Calculated properties

| Formula | Case | Theory | Bader charge of reacting Zn (TS) [e] | Bader charge of reacting Cl (TS) [e] | Bader charge of reacting Sb (TS) [e] | Bader charge of reacting Si (TS) [e] |
|---|---|---|---|---|---|---|
| α-cristobalite SiO2(101) with 4.9 single silanols per nm² | reaction O-ZnCl* + Sb(SiMe3)3 → O-Zn(Sb(SiMe3)2)* + SiMe3Cl (ligand swap with a co-reactant; following O-H* + ZnCl2 → O-ZnCl* + HCl; the grafted Zn is bonded to one O and one OH of the surface), 1.63 nm² cell | r²SCAN+rVV10 | 0.94 | -0.72 | -0.48 | 2.65 |